Calculated properties

Compound & Symmetry & System & Method & Result \\
\hline
Al1 C1 Lu3 & Pm3̄m, #221 & in the unit cell of Y₃AlC & DFT-r2SCAN & density of states within about 0.2 eV of the Fermi level 0.123 states/eV per atom \\
Al1 V6 Zn1 & Amm2, #38 & in the unit cell of V₆AlSn & HISS & density of states within about 0.2 eV of the Fermi level 0.605 states/eV per atom \\
Ag2 Au1 Zn3 & R3̄m, #166 & - & DFT-HSE06 & density of states within about 0.2 eV of the Fermi level 0.267 states/eV per atom \\
Ti₂AlN MAX phase & - & +0.5% equibiaxial strain in (0001) & DFT (LDA) & density of states within about 0.2 eV of the Fermi level 0.472 states/eV per atom \\
LaSc4 & I4/mmm & +1.2% uniaxial strain along [001] & M11-L & density of states within about 0.2 eV of the Fermi level 1.753 states/eV per atom \\
Ba1 Sc1 Sn1 & P4/nmm, #129 & - & HISS & density of states within about 0.2 eV of the Fermi level 0.864 states/eV per atom \\
AISe & R3̄m, #166 & +0.75% equibiaxial strain in (112̄0) & TM & density of states within about 0.2 eV of the Fermi level 0.256 states/eV per atom; mean Fermi velocity 3.549 10⁵ m/s \\
Cr1 Mo1 Ru1 Zr1 & P4mm, #99 & - & rev-vdW-DF2 & density of states within about 0.2 eV of the Fermi level 0.517 states/eV per atom; mean Fermi velocity 3.171 10⁵ m/s \\
Ag1 Ga1 Mg1 Rh1 & F4̄3m, #216 & - & DFT-r2SCAN & density of states within about 0.2 eV of the Fermi level 0.434 states/eV per atom; mean Fermi velocity 7.628 10⁵ m/s; Drude plasma energy (mean over directions) 7.070 eV; resistivity times mean free path, ρλ (mean over directions) 8.526 10⁻¹⁶ Ω m² \\
InBSb2 & P-4m2 & - & AM05 & density of states within about 0.2 eV of the Fermi level 0.127 states/eV per atom \\
C2 Ti1 W1 & R3̄m, #166 & - & DFT-HSE06 & density of states within about 0.2 eV of the Fermi level 0.231 states/eV per atom; mean Fermi velocity 7.533 10⁵ m/s \\
Al1 Co1 Ru1 Zr1 & F4̄3m, #216 & - & vdW-DF2 & density of states within about 0.2 eV of the Fermi level 0.167 states/eV per atom; mean Fermi velocity 3.206 10⁵ m/s \\